1. interstitial H in amorphous In-Mg oxide (In:Mg = 5:1), mean over samples: r2SCAN + transition-state theory (remark: a learned potential made the glass; the activation energy is too high, to judge by measurements on In-Ga-Zn oxides) log D (base 10, D in cm²/s) at 100 °C with E_F pinned at the CBM and trapping in the -1 charge state -18.1, log D (base 10, D in cm²/s) at 200 °C with E_F pinned at the CBM and trapping in the -1 charge state -14.6, log D (base 10, D in cm²/s) at 300 °C with E_F pinned at the CBM and trapping in the -1 charge state -12.3, log D (base 10, D in cm²/s) at 400 °C with E_F pinned at the CBM and trapping in the -1 charge state -10.8
2. missing oxygen atom in amorphous In-Zn oxide with an In-to-Zn atomic ratio of 1:3, averaged over samples: HSE06 (relaxed in HSE06) + transition-state theory with r2SCAN prefactors (remark: a learned potential made the glass; not checked against measurements) log10 D (cm²/s) at 100 °C, q = +2 -19.5, log10 D (cm²/s) at 200 °C, q = +2 -15.6, log10 D (cm²/s) at 300 °C, q = +2 -13.1, log10 D (cm²/s) at 400 °C, q = +2 -11.4